{"formula": "V6MoAl", "sg": "Amm2", "case": "Ni substituting for Al, 1 in 4", "xc": "r2SCAN+rVV10", "density of states within about 0.4 eV of the Fermi level [states/eV per atom]": 1.070}
{"formula": "yttrium rhodium cobalt carbide Y2RhCoC", "sg": "P4/mmm", "case": "neutral vacancy on the Co sublattice (V_Co), simulation box of 30 atoms", "xc": "HSE06", "density of states within about 0.4 eV of the Fermi level [states/eV per atom]": 0.381}
{"formula": "calcium zirconium phosphide CaZrP2", "sg": "R-3m", "xc": "rev-vdW-DF2", "density of states within about 0.4 eV of the Fermi level [states/eV per atom]": 0.168}
{"formula": "strontium tantalum oxide Sr3Ta4O12", "sg": "Im-3", "case": "neutral vacancy on the O sublattice (V_O), simulation box of 38 atoms", "xc": "r2SCAN", "density of states within about 0.4 eV of the Fermi level [states/eV per atom]": 0.195}
{"formula": "Sc-Au-Ga compound Sc2AuGa3", "sg": "P3m1", "case": "neutral Sc interstitial (Sc_i), simulation box of 36 atoms", "xc": "HSE06", "density of states within about 0.4 eV of the Fermi level [states/eV per atom]": 0.275}
{"formula": "zirconium tin telluride ZrSnTe4", "sg": "Imma", "xc": "r2SCAN", "density of states within about 0.4 eV of the Fermi level [states/eV per atom]": 0.454}
{"formula": "Nb13W3", "sg": "Amm2", "case": "neutral Nb vacancy (site 6 of 7), 32-atom cell", "xc": "r2SCAN+D3(BJ)-ATM", "density of states within about 0.4 eV of the Fermi level [states/eV per atom]": 1.076}
{"formula": "TiCuAl2", "sg": "Cm", "xc": "r2SCAN", "density of states within about 0.4 eV of the Fermi level [states/eV per atom]": 0.609}
{"formula": "Ni-Au-In-Sn compound Ni3Au3InSn5", "sg": "P3m1", "case": "neutral vacancy on the Au sublattice (V_Au) (site 1 of 3), simulation box of 36 atoms", "xc": "rev-vdW-DF2", "density of states within about 0.4 eV of the Fermi level [states/eV per atom]": 0.476}
{"formula": "SbVO4", "sg": "I41md", "case": "neutral vacancy on the O sublattice (v_O) (next to 2 Sb and 1 V), simulation box of 24 atoms", "xc": "PBEsol", "density of states within about 0.4 eV of the Fermi level [states/eV per atom]": 0.311, "spin polarisation near the Fermi level [%]": 87.14, "net spin moment of the cell [μB]": 5.997, "largest spin moment on one atom [μB]": 1.401}
{"formula": "Y-Cu-Al compound YCuAl", "sg": "P-62m", "xc": "AM05", "density of states within about 0.4 eV of the Fermi level [states/eV per atom]": 0.553}
{"formula": "Au-Sn compound Au5Sn", "sg": "R32", "case": "substitutional Ir impurity at the Au site (Ir_Au) (next to 10 Au and 2 Sn), 1 out of 20", "xc": "r2SCAN", "remark": "doubtful", "density of states within about 0.4 eV of the Fermi level [states/eV per atom]": 0.338}